Computed values

1. zinc-blende AlP (space group F-43m), Ca on Al's site: HSE06 Ca–P nearest-neighbour bond length for charge +1 2.76 Å, displacement of Ca from the lattice site in charge state +1 0.92 Å, Ca–P nearest-neighbour bond length for charge -1 2.61 Å, displacement of Ca from the lattice site in charge state -1 0.10 Å